DFT results

| Compound | Symmetry | System | Method | Remark | Result |
|---|---|---|---|---|---|
| monoclinic PtSn2S4Se2 | C2/m | -0.5% biaxial strain in the (100) plane | r2SCAN50 | - | calculated minimum direct band gap 4.127 eV |
| trigonal RuLiF6 | P312 | +1% biaxial strain in the (11-20) plane | GW (G0W0 from HSE06) | - | calculated VBM–CBM gap 5.94 eV |
| KCu3SSe | P3m1 | - | PET-OMAD-S (machine-learned potential) | - | G_VRH 10.65 GPa; Young's modulus (Voigt–Reuss–Hill average) 26.55 GPa; elastic constant C11 45.74 GPa; elastic constant C12 16.64 GPa; elastic constant C13 11.56 GPa; elastic constant C33 14.79 GPa |
| orthorhombic Zr2Sc2SiGe3As4 | Fmm2 | - | PBEsol | - | bulk modulus B 105 GPa |
| PbB2GeO6 | R-3 | on the lattice of CaB2GeO6 | HSE06 | - | mean distance to the closest neighbouring atom 1.515 Å; avg. NN distance at the Pb site (6 neighbors) 2.462 Å |
| Al2NP | P3m1 | - | mBJ | doubtful | hole effective mass (harmonic mean over directions) 0.457 m_0 |
| trigonal CdScCsF6 | P312 | - | PBEsol | - | lowest zone-center optical phonon frequency (negative if imaginary) 56.41 cm-1; orientationally averaged electronic relative permittivity εr,∞ 2.146; n∞ (orientational average) 1.465; optical birefringence (extraordinary minus ordinary) -0.057 |
| monoclinic Ga2InAs2Sb | Cm | - | HSE06 | - | ΔEf -0.30 eV per atom |